| Crystal | Space group | System | Method | Result | experiment |
|---|---|---|---|---|---|
| Hf₃ZrTi₂Au₃Cu₃ | Cmm2 | +1.2% [001] uniaxial strain | r2SCAN meta-GGA | electronic density of states near the Fermi level (within about 0.4 eV) 0.518 states/eV per atom; strain energy per atom 0.915 meV per atom; uniaxial stress (+ tensile, − compressive) 1.421 GPa | - |
| Hf₄AlPb | I422 | - | r²SCAN+rVV10 | electronic density of states near the Fermi level (within about 0.4 eV) 0.599 states/eV per atom | - |
| La₅YAu₄Ag₂ | I4mm | - | DFT (PBEsol) | electronic density of states near the Fermi level (within about 0.4 eV) 0.931 states/eV per atom; shear modulus (VRH average) 19.37 GPa; modulus of elasticity (Hill average) 53.26 GPa; C11 101.4 GPa; C12 52.26 GPa; C13 61.10 GPa | - |
| CoPdSi | P4/nmm | - | HSE12s | electronic density of states near the Fermi level (within about 0.4 eV) 0.363 states/eV per atom | - |
| ScAu₄Zn | P1̄ | - | DFT (PBEsol) | electronic density of states near the Fermi level (within about 0.4 eV) 0.364 states/eV per atom; highest Γ-point phonon frequency of the simulation cell 247.0 cm⁻¹ | - |
| CaMo₂O₅ | P2₁/m | biaxially strained by +3% in the (100) plane | TM | electronic density of states near the Fermi level (within about 0.4 eV) 0.454 states/eV per atom | - |
| LiCa₂La₃Co₃Cu₃ | C2 | - | r²SCAN+rVV10 | electronic density of states near the Fermi level (within about 0.4 eV) 0.656 states/eV per atom; formation energy referenced to the Amm2 phases of CaLaCoCu and LiLaCoCu 10.89 meV per atom | - |
| V₃Mn₂Co | P4/mmm | - | DFT-LDA | electronic density of states near the Fermi level (within about 0.4 eV) 0.968 states/eV per atom; spin polarization near the Fermi level 14.83 %; maximum local spin moment 0.929 μ_B | - |
| Ru6Zn4SiGe | C2/m | - | r²SCAN+SOC | electronic density of states near the Fermi level (within about 0.4 eV) 0.937 states/eV per atom; formation energy referenced to the Cmmm phases of Ru₃Zn₂Si and Ru₃Zn₂Ge 2.504 meV per atom | - |
| Ca₂Fe₃CoSi₂P₂ | C2 | - | DFT (PBEsol) | electronic density of states near the Fermi level (within about 0.4 eV) 0.640 states/eV per atom; shear modulus (VRH average) 93.73 GPa; modulus of elasticity (Hill average) 224.6 GPa; highest Γ-point phonon frequency of the simulation cell 424.5 cm⁻¹; formation energy referenced to the I4mm phases of CaCo₂SiP and CaFe₂SiP -13.26 meV per atom; Poisson's ratio νH in the Hill approximation 0.198 | - |
| Y₃Hg₂In | P4/mmm | - | DFT-LDA | electronic density of states near the Fermi level (within about 0.4 eV) 0.838 states/eV per atom | - |
| Pt2CuAl3 | P4/mmm | - | DFT-LDA | electronic density of states near the Fermi level (within about 0.4 eV) 0.287 states/eV per atom | - |
| Li2AgCu2 | I4/mmm | - | r2SCAN meta-GGA | electronic density of states near the Fermi level (within about 0.4 eV) 0.278 states/eV per atom; highest Γ-point phonon frequency of the simulation cell 406.3 cm⁻¹ | - |
| Ti₄TaWAl₆ | C2/m | - | HSE06 hybrid DFT | electronic density of states near the Fermi level (within about 0.4 eV) 0.496 states/eV per atom | - |
| RuRh₅ | P2/m | - | PBEsol+SOC | electronic density of states near the Fermi level (within about 0.4 eV) 1.230 states/eV per atom | - |
| L10 MnPd | - | -2.25% [110] uniaxial strain | HSE12s | electronic density of states near the Fermi level (within about 0.4 eV) 0.324 states/eV per atom; highest Γ-point phonon frequency of the simulation cell 209.3 cm⁻¹; maximum local spin moment 4.637 μ_B; strain energy per atom 3.791 meV per atom; uniaxial stress (+ tensile, − compressive) -3.393 GPa | unstrained MnPd (CuAuI type, P4/mmm): ordered moment 4.4 μB (for Mn, 298 K, neutron diffraction) |